## MoMgN₂ [R3m, No. 160]
DFT (r2SCAN) results
net magnetic moment: 0.0 μB/atom